First-principles data

r2SCAN+rVV10 predicts that a free-standing (111) film of 3 cation layers cut from polar orthorhombic (Pca21) HfO2 (polar axis c, with 1 × (OH⁻ added on the positive face and H⁺ added on the negative face) per 45 Å² cell) (remark: not checked against measurements; sensitive to the arrangement of H; the k-mesh can miss a band edge) has an ionization energy (IE) of the surface toward which the polarization points of 6.50 eV, an ionisation energy at the polarisation's negative face of 6.12 eV, an E_vac − E_CBM at the positive polar face of 2.09 eV, an electron affinity χ of the negatively poled surface of 1.70 eV and a calculated Eg (counting any surface states) of 4.41 eV. one-shot HSE06 on r2SCAN+rVV10 orbitals and geometries gives an m-ZrO2 (010) slab in vacuum (P21/c, 5 cation layers) (bare) (remark: not checked against measurements; it may have no barrier to the lower form; only metastable; the k-mesh can miss a band edge) an ionization potential (IP) at the face with the higher vacuum level of 8.54 eV, a depth of the valence band maximum below the lower of the two surface vacuum levels of 8.39 eV, an electron affinity χ on the side with the higher vacuum level of 3.71 eV, an electron affinity χ at the face with the lower vacuum level of 3.57 eV and a calculated Eg (counting any surface states) of 4.83 eV. HSE06 on r2SCAN+rVV10 geometries gives a free-standing (100) film of 6 cation layers cut from antipolar orthorhombic (Pbca) Hf0.5Zr0.5O2 (indexed on a 10.0 × 5.2 × 5.1 Å cell, Hf and Zr in alternate planes, at +3% biaxial strain, bare) (remark: this method missed its lab check; the k-mesh can miss a band edge) an ionisation energy from the bulk band edge (mean of both faces) of 8.72 eV. one-shot HSE06 on r2SCAN+rVV10 orbitals and geometries gives a substrate-free brookite-type TiO2 film ((001) orientation, 6 cation layers) (indexed on a 9.2 × 5.4 × 5.1 Å cell, with 7 H2O taken up on each face per 50 Å² cell) (remark: not checked against measurements; some molecules are loosely bound and turn easily; sensitive to the arrangement of H; the k-mesh can miss a band edge) an IP (average of both sides) of 7.61 eV. HSE06 on r2SCAN+rVV10 geometries gives the 8-cation-layer CeO2(100) slab (fluorite, Fm-3m) in vacuum (bare) (remark: this method missed its lab check; the k-mesh can miss a band edge) an ionisation energy from the bulk band edge (mean of both faces) of 8.30 eV. one-shot HSE06 on r2SCAN+rVV10 orbitals and geometries gives a free-standing (110) film of 11 cation layers cut from zinc blende (F-43m) GaN (indexed on a 4.5 × 4.5 × 4.5 Å cell, bare) (remark: not checked against measurements; the k-mesh can miss a band edge) an IP (average of both sides) of 6.56 eV, a mean of the top- and bottom-surface EAs of 3.78 eV and a calculated Eg (counting any surface states) of 2.78 eV. one-shot HSE06 on r2SCAN+rVV10 orbitals and geometries gives a free-standing GeO2(101) thin film (rutile, P42/mnm, 4 cation layers) (bare) (remark: this method missed its lab check; the k-mesh can miss a band edge) an ionisation energy from the bulk band edge (mean of both faces) of 8.65 eV.